Calculated properties

According to r²SCAN, Zr₂Pd₄Cu₃ (#12) has an elastic constant C11 of 251 GPa, an elastic constant C12 of 141 GPa, an elastic constant C13 of 120 GPa, an elastic constant C22 of 207 GPa, an elastic constant C23 of 151 GPa and an elastic constant C33 of 218 GPa. According to r2SCAN+U, CuMn₂V₃(PO₄)₆ (#1) has an elastic constant C24 of 16.5 GPa, an elastic constant C25 of 7.0 GPa, an elastic constant C26 of 12.8 GPa, an elastic constant C34 of 0.6 GPa, an elastic constant C35 of -15.5 GPa and an elastic constant C36 of -3.1 GPa. According to r²SCAN, Ta₂V₂Mo₃ (#12) has an elastic constant C11 of 294 GPa, an elastic constant C12 of 210 GPa, an elastic constant C13 of 173 GPa, an elastic constant C22 of 314 GPa, an elastic constant C23 of 167 GPa and an elastic constant C33 of 336 GPa. At the r2SCAN+rVV10 level, MgTe₂ (#58) shows an elastic constant C44 of 11.6 GPa, an elastic constant C55 of 12.4 GPa and an elastic constant C66 of 35.5 GPa. According to r²SCAN, CaFe2C2 (Fddd) has an elastic constant C44 of 86.4 GPa, an elastic constant C55 of 122 GPa and an elastic constant C66 of 95.6 GPa. At the r2SCAN+rVV10 level, Ba8RhPt3 (R-3m) shows an elastic constant C11 of 36.3 GPa, an elastic constant C12 of 13.8 GPa, an elastic constant C13 of 9.2 GPa, an elastic constant C33 of 14.4 GPa, an elastic constant C44 of 4.4 GPa and an elastic constant C14 of 1.6 GPa. At the r²SCAN level, La₆Ir₃Au₂ (#12) shows an elastic constant C46 of 6.5 GPa. According to r²SCAN, Y6PtAs2Se3 (C2/m) has an elastic constant C44 of 67.9 GPa, an elastic constant C55 of 36.0 GPa, an elastic constant C66 of 34.9 GPa, an elastic constant C15 of 11.4 GPa, an elastic constant C25 of -7.7 GPa and an elastic constant C35 of -6.4 GPa. At the r²SCAN level, Cu₂CdGeTe₂S₂ (#5) shows an elastic constant C46 of 0.4 GPa. At the r²SCAN level, FeRh4Zn3 (Pmmm) shows an elastic constant C11 of 277 GPa, an elastic constant C12 of 161 GPa, an elastic constant C13 of 162 GPa, an elastic constant C22 of 330 GPa, an elastic constant C23 of 106 GPa and an elastic constant C33 of 327 GPa. According to r2SCAN+rVV10, LaY2Se3 (P-3m1) has an elastic constant C11 of 129 GPa, an elastic constant C12 of 45.4 GPa, an elastic constant C13 of 72.7 GPa, an elastic constant C33 of 105 GPa, an elastic constant C44 of 68.2 GPa and an elastic constant C14 of 34.0 GPa. At the r²SCAN level, Fe₇GaN₂ (#225) shows an elastic constant C11 of 341 GPa, an elastic constant C12 of 124 GPa and an elastic constant C44 of 52.4 GPa. According to r²SCAN, Ag₂ZrS₃ (#12) has an elastic constant C46 of -3.2 GPa. According to r2SCAN+rVV10, C₁₁H₁₀Cl₂N₄OZn (#43) has an elastic constant C11 of 24.4 GPa, an elastic constant C12 of 7.3 GPa, an elastic constant C13 of 14.7 GPa, an elastic constant C22 of 20.6 GPa, an elastic constant C23 of 13.2 GPa and an elastic constant C33 of 36.3 GPa. At the r²SCAN level, Ca6Ag2Sn7 (C2/m) shows an elastic constant C44 of 29.3 GPa, an elastic constant C55 of 28.2 GPa, an elastic constant C66 of 22.0 GPa, an elastic constant C15 of 1.8 GPa, an elastic constant C25 of -3.0 GPa and an elastic constant C35 of 3.0 GPa. According to r²SCAN, SrSnO₃ (#11) has an elastic constant C11 of 125 GPa, an elastic constant C12 of 60.6 GPa, an elastic constant C13 of 50.1 GPa, an elastic constant C22 of 173 GPa, an elastic constant C23 of 46.9 GPa and an elastic constant C33 of 100 GPa. According to r²SCAN, MnP-type RhSb has an elastic constant C44 of 67.0 GPa, an elastic constant C55 of 87.3 GPa and an elastic constant C66 of 87.5 GPa. At the r²SCAN level, Ni₁₂GaSi₃ (#123) shows an elastic constant C11 of 342 GPa, an elastic constant C12 of 173 GPa, an elastic constant C13 of 174 GPa, an elastic constant C33 of 342 GPa, an elastic constant C44 of 141 GPa and an elastic constant C66 of 141 GPa. At the r²SCAN level, Nb2RhAu (P4/mmm) shows an elastic constant C11 of 283 GPa, an elastic constant C12 of 214 GPa, an elastic constant C13 of 154 GPa, an elastic constant C33 of 369 GPa, an elastic constant C44 of 135 GPa and an elastic constant C66 of 153 GPa. According to r²SCAN, Mn2RuSn (I-4m2) has an elastic constant C11 of 195 GPa, an elastic constant C12 of 114 GPa, an elastic constant C13 of 99.0 GPa, an elastic constant C33 of 201 GPa, an elastic constant C44 of 93.2 GPa and an elastic constant C66 of 101 GPa. According to r2SCAN+U+rVV10, KTiBr₃ (#1) has an elastic constant C11 of 27.5 GPa, an elastic constant C12 of 10.2 GPa, an elastic constant C13 of 9.7 GPa, an elastic constant C22 of 25.3 GPa, an elastic constant C23 of 12.1 GPa and an elastic constant C33 of 24.4 GPa. According to r²SCAN, Ti₂Co₄GaGe (#166) has an elastic constant C11 of 344 GPa, an elastic constant C12 of 131 GPa, an elastic constant C13 of 109 GPa, an elastic constant C33 of 367 GPa, an elastic constant C44 of 87.9 GPa and an elastic constant C14 of -27.7 GPa. At the r²SCAN level, Cs₂Ca₃(SO₄)₄ (#14) shows an elastic constant C46 of -3.4 GPa. According to r2SCAN+rVV10, Rb₂AgAsS₄ (#2) has an elastic constant C44 of 7.6 GPa, an elastic constant C55 of 7.9 GPa, an elastic constant C66 of 11.4 GPa, an elastic constant C14 of 0.1 GPa, an elastic constant C15 of -3.3 GPa and an elastic constant C16 of 4.2 GPa.